Calculated properties

According to r2SCAN, Ca₂HfSnO₆ in P2₁/c (at 300 K) has a third-order force as a percentage of the second-order force for classical thermal displacements of 15, a percent of heat-carrying phonon scattering due to four-phonon processes of 9 and a percentage contribution of tunneling to thermal conductivity of 9.